First-principles data

Q: What does G0W0@ωB97X-D3(BJ)//ωB97X-D3(BJ) give for gaseous RuH3 (name: ruthenium trihydride) (remark: not checked against measurements)?
A: The binding energy of occupied level 1 (counted from the highest, with levels of like energy grouped) is 8.9 eV, the binding energy of occupied level 2 (counted from the highest, with levels of like energy grouped) is 9.4 eV, the binding energy of occupied level 3 (counted from the highest, with levels of like energy grouped) is 9.9 eV, the binding energy of occupied level 4 (counted from the highest, with levels of like energy grouped) is 11.2 eV, the binding energy of occupied level 5 (counted from the highest, with levels of like energy grouped) is 11.4 eV and the binding energy of occupied level 6 (counted from the highest, with levels of like energy grouped) is 11.9 eV.

Task: estimate the ωB97M-V//r2SCAN+rVV10 result for Si2Cl6 adsorbed on hydroxylated β-Ga2O3(010), with 5.8 terminal OH and 5.8 bridging OH per nm² (coverage 0.73 per nm², intact) (remark: not checked against measurements; partly dissociated, with a bond stretched by over 18%; at best metastable, as a reacted form is lower in r2SCAN+rVV10; a bond of the surface opens).
Answer: adsorption energy (negative if bound) -1.28 eV

Task: estimate the r2SCAN+rVV10//rev-vdW-DF2 result for the reaction Si3H8* → SiH3SiH2* + SiH3* on Si-terminated PtSi(011) (axes b < a < c) precovered with 5.1 F per nm² (1.58 nm² cell) (remark: the same calculation in rev-vdW-DF2 missed its lab check on clean surfaces' barriers; the barrier may be too high, as the path starts above the reactants' lowest state; the surface itself rearranges; the layer rearranges into a higher form than its reference, and a lower one may exist; the clean surface was searched harder than the layer).
Answer: energy of the transition state less that on the clean surface, both relative to the gas 3.15 eV

Task: estimate the r2SCAN + harmonic transition-state theory result for diffusion of interstitial boron in tantalum nitride (P-62m) (B replacing N at rest, the N atom expelled, slowest in-plane direction of (001)) (remark: not checked against measurements; one saddle of the network is mostly a move of host atoms, with an assumed prefactor; most of the impurity would be trapped at vacancies, so a measured diffusivity would be lower).
Answer: log10 of the diffusivity in m²/s (100 °C) -53.0, log10 of the diffusivity in m²/s (400 °C) -32.5, log10 of the diffusivity in m²/s (800 °C) -23.0, activation energy of diffusion (Arrhenius slope at 400 °C) 3.40 eV and log10 of the diffusion prefactor D0 in m²/s (400 °C) -7.0

Q: What does DFT (r2SCAN) give for Sn on Hf's site next to interstitial Li in monoclinic HfO2 (P21/c) (net spin 0 μB at charge +1 and 1 μB at charge 0) (remark: one charge is never the lowest (negative U); from an extrapolated curve; such values missed their lab check)?
A: The relaxation energy (charge 0, from the geometry of charge +1) is 1.01 eV and the Huang Rhys factor (charge 0, from the geometry of charge +1) is 22.

Task: estimate the HSE06-D3//r2SCAN+rVV10 result for RuCp2 adsorbed on a free monolayer of MoSe2 (molecular adsorbate, areal density 0.66 nm⁻²) (remark: not checked against measurements).
Answer: adsorption energy (negative if bound) -0.73 eV

Q: What does DFT (r2SCAN) give for an O atom (bonded to 3 Ga; 2.63 Å from the defect) at an O vacancy holding one H (charge -1; as H on metal; the missing O was bonded to 1 In and 2 Ga; nearest metals Ga at 1.8 Å, In at 2.1 Å, Ga at 2.1 Å, Ga at 3.4 Å and Ga at 3.6 Å) in amorphous InGaO_x (In/Ga = 1/5) (remark: not checked against measurements; a learned potential made the glass; metals trap two of the electrons, and in HSE06 such forms are almost never as stable as charge +1; without the cell's charged background, about 0.2 eV higher per unit of positive charge; with the core hole its sign may differ)?
A: The initial-state O 1s binding-energy shift (relative to its element's mean in the defect-free film) is -0.46 eV and the initial-state O 1s binding-energy shift (relative to the same atom without the defect) is 0.21 eV.

Task: estimate the rev-vdW-DF2 result for the band of the rock of CH3 bonded to C (mixed with the rock of CH3 bonded to N; rock of CH2 bonded to C and N; the highest in wavenumber of 3 such; 2 modes per cell) at the reacting site after the step Hf(NEtMe)4 → Hf(NEtMe)3* + NEtMe* on bare β-Si3N4(0001) (1.5 nm² cell) (remark: not checked against measurements; the product may have lower forms).
Answer: infrared intensity (per cell, field normal to the surface) 5.5 km/mol

Task: estimate the rev-vdW-DF2 result for an ordered monolayer of the carboxylic acid C11H5F17O2 (R-COOH → RCOO* + ½ H2, R = 1H,1H,2H,2H-perfluorodecyl) on bare RuAl(110) (3.19 molecules per nm², 2 per cell) (remark: this kind of calculation missed its lab check; r2SCAN+rVV10's magnetism here may be an artefact; such tilts were far too large).
Answer: mean tilt of the tails from the surface normal 36 degrees

Task: estimate the r2SCAN+rVV10//rev-vdW-DF2 result for BH2 adsorbed on Mo(321) with an Cl precoverage of 7.2 nm⁻² (periodic surface cell of 1.11 square nanometres) (remark: the same calculation in rev-vdW-DF2 missed its lab check on clean surfaces; the layer rearranges into a higher form than its reference, and a lower one may exist).
Answer: formation energy (against BH3(g) and H2(g)) -2.48 eV and change in adsorption energy from the clean surface (positive if weaker) 0.47 eV

Task: estimate the ωB97M-V/SMD//B3LYP-D4 result for the first transition state in the aqueous cleavage of the Si-C bond of SiF3-C(SiH3)3 (a cluster model of SiC or SiCO) by HF (3 further explicit waters, etchant at 1 mol/L, associative path; at this point: Si-F forms and H transfer).
Answer: Si-C Wiberg bond order (bond to the leaving group) 0.80, intrinsic atomic orbital charge on the central Si 1.98 e, intrinsic atomic orbital charge on the leaving C -1.46 e and Si-F Wiberg bond order (forming bond) 0.12

Q: What does optB88-vdW on rev-vdW-DF2 geometries give for an ordered monolayer of the alkyne C8H6 (R-C≡CH → RCC* + ½ H2, R = phenyl) on unmodified cobalt (0001) (molecules packed at 4.76 per nm², 2 to a cell) (remark: not checked against measurements)?
A: The reaction energy per molecule (from the uncoated surface and the gas, negative if favourable) is -2.34 eV.